a-InGaZnO (In:Ga:Zn = 4:1:1), In atom (with a share of the trapped electrons; neighbours O at 2.12, 2.16, 2.22 and 2.35 Å; nearest metal In at 2.86 Å; 1.89 Å from the defect) at an O vacancy (charge 0; the missing O was bonded to 3 In; nearest metals In at 1.5 Å, In at 1.9 Å, In at 2.9 Å, In at 3.5 Å and In at 3.7 Å) | DFT (r2SCAN) (remark: such values missed their lab check, which had only other elements; a learned potential made the glass; the structure isn't a minimum in HSE06) | ¹¹⁵In nuclear quadrupole coupling constant (C_Q) 292 MHz | asymmetry parameter η of the electric field gradient tensor 0.42
reaction Rh(CH2CHCCH2)(Cp)* → Rh(Cp)* + CH2CHCCH2* on Rh(111) | harmonic transition-state theory on RPBE//rev-vdW-DF2 | lg(k_fwd/s⁻¹) at 200 °C 12.0 | lg(k_fwd/s⁻¹) at 300 °C 12.1 | lg(k_fwd/s⁻¹) at 400 °C 12.2 | 300 °C reverse rate constant per site at unit coverages, log10(k/s⁻¹) 9.9
chlorine–ruthenium neutral-atom pair in isolation, spin-polarized (unrestricted), lowest state found | scalar-relativistic r²SCAN (remark: spin-contaminated, so the true ground state's may differ) | excess of α over β electrons at an interatomic distance of 0.3 Å 3 | excess of α over β electrons at an interatomic distance of 0.35 Å 1
diamond cubic Si [Fd-3m, cubic], substitutional Co, in the q = +1 charge state | r²SCAN + T-matrix (remark: not checked against measurements) | resonant frequency of phonon–defect scattering 3.2 THz